With PBEsol, we obtain for perovskite CaTiO3 ((111) film at 0% biaxial strain, space group Pmn21, pseudocubic axes a ≤ b ≤ c) (remark: the same calculation in PBEsol on the r2SCAN+rVV10 structure missed its lab check) an electronic dielectric constant along a of 6.26, an electronic dielectric constant ε_∞ along b of 6.20 and an ε_∞ (E ∥ c) of 6.20.
With B2GP-PLYP-D3(BJ)//ωB97X-D3(BJ), we obtain for gaseous GaOI (name: iodooxogallium) (remark: not checked against measurements; probably a little low, as the bonds to iodine come out too short) a vertical first electron affinity of 0.81 eV and an E(neutral) − E(anion) at the anion's equilibrium geometry of 2.68 eV.
Calculations on Al diffusing by the vacancy mechanism in TiB2 (titanium diboride) (No. 191) (replacing titanium, with a titanium-site vacancy as its partner) with PBEsol on r2SCAN geometries (remark: the same calculation in r2SCAN missed its lab check; may not be converged with the cell's size) yield an activation energy for diffusion with a frozen-in vacancy concentration of 5.71 eV.
Calculations on the intermediate in the aqueous cleavage of the Si-N bond of Si(OH)3-N(SiH3)2 (a cluster model of silicon nitride) by OH⁻ (3 further explicit waters, etchant at 1 mol/L, associative path; at this point: adduct) with ωB97M-V/SMD//B3LYP-D4 yield a WBI of the Si–N bond to the leaving group of 0.67, an IAO charge on the central Si atom of 1.82 e and a net atomic charge of the leaving N from IAO population analysis of -1.33 e.
With HSE06 ΔSCF on r2SCAN+rVV10 geometries, we obtain for a Zr atom (in C4H12N2Zr; bonded to 2 N, and to 3 O of the surface) of the adsorbed product of the step O-H* + O-Zr(NMe2)3* → (O)2Zr(NMe2)2* + HNMe2 (earlier: Zr(NMe2)4 binds at O-H and loses NMe2 as HNMe2) on surface-hydroxylated (0001) α-Al2O3 (areal density of bridging OH = 15.3 nm⁻²) (at a coverage of 0.73/nm²) (remark: its lab check passed, but had no case like this; its calibration, in a metal, may not carry over; the product may have lower forms; less sure for a transition metal in a compound) a Zr 3d5/2 binding energy (referenced to the vacuum level of the adsorbate-free surface, calibrated to one measured line) of 184.92 eV.
Calculations on the gas-phase dissociative ionization e⁻ + TeCl(NEtMe) → Te(NEtMe)⁺ + Cl + 2 e⁻ with ωB97M-V//ωB97X-D3(BJ) (remark: not checked against measurements; a ground state's spin is unsure; spin-contaminated) yield a reaction threshold energy from thermochemistry at 0 K of 10.15 eV.
With r2SCAN on HSE06 geometries, we obtain for the point defect O_N in sinoite (disilicon dinitride oxide) (charge -2, spin 1/2, about C1 symmetry, nucleus: O with 2 Si at 1.61 to 1.71 Å, 3.65 Å from the atom with the most spin) (remark: this charge is never the stable one) a nuclear quadrupole coupling constant of ¹⁷O of -5.74 MHz and a Voronoi spin population of the atom of 0.021 electrons.
With optB88-vdW//r2SCAN+rVV10, we obtain for the reaction HfI4 → HfI3* + I* on a-HfO2 slab with 6.7 surface OH per nm² (A = 1.19 nm² per cell) (remark: not checked against measurements; one patch of a glass that a learned potential made) a reaction energy before product desorption, relative to the separated reactants of -2.29 eV.
Calculations on a neutral Li atom interacting with a neutral Zr atom in vacuum (positive sign corresponds to δ+ on Zr, lowest electronic state obtained) with scalar-relativistic r2SCAN yield a dipole moment μ at an interatomic distance of 0.35 Å of 0.71 D, a dipole moment μ at an interatomic distance of 0.4 Å of 0.14 D, a dipole moment μ at an interatomic distance of 0.45 Å of 0.27 D, a dipole moment μ at an interatomic distance of 0.5 Å of 0.45 D, a dipole moment μ at an interatomic distance of 0.6 Å of 0.84 D and a dipole moment μ at an interatomic distance of 0.7 Å of 1.29 D.
Calculations on an O atom (bonded to 2 Ga and 1 Zn; 3.28 Å from the defect) at an O vacancy (charge +2; the missing O was bonded to 2 In and 2 Zn; nearest metals In at 2.0 Å, In at 2.2 Å, Zn at 2.7 Å, Zn at 3.2 Å and Zn at 3.7 Å) in a-InGaZnO (In:Ga:Zn = 1:3:2) with r2SCAN (remark: not checked against measurements; a learned potential made the glass; without the cell's charged background, about 0.2 eV higher per unit of positive charge; with the core hole its sign may differ) yield an initial-state O 1s core-level binding energy shift relative to the O average in the defect-free film of 0.31 eV and a defect-induced initial-state shift in the O 1s binding energy of the same atom of 0.38 eV.
Calculations on Si randomly substituted for Ta in Ta2Si (ditantalum silicide) (No. 140) (9% of Ta sites, equivalent to 6.2 per 100 total lattice sites, no thermal vibrations, isotropic average) with r2SCAN + Kubo-Greenwood on PBEsol geometries (remark: not checked against measurements; spin-orbit coupling, which is left out, would probably raise it) yield a residual electrical resistivity of 119 μΩ-cm and a specific residual resistivity of the defects ρ_0/c of 19 μΩ cm per % of sites.
Calculations on the decomposition of adsorbed SiH2I to adsorbed SiHI and adsorbed H on the silicon-terminated (10-11) face of hexagonal MoSi2 with RPBE//rev-vdW-DF2 (remark: the surface itself rearranges; no saddle, as the path falls straight to the products; the top lies below the separated reactants or products) yield a barrier along the proposed path, relative to the adsorbed reactant of -0.06 eV.